{"compound": "LaGaP", "space_group": "No. 12", "method": "r2SCAN+rVV10", "mean net atomic charge of La from Bader analysis [e]": 1.65, "mean net atomic charge of Ga from Bader analysis [e]": -0.09, "mean net atomic charge of P from Bader analysis [e]": -1.56}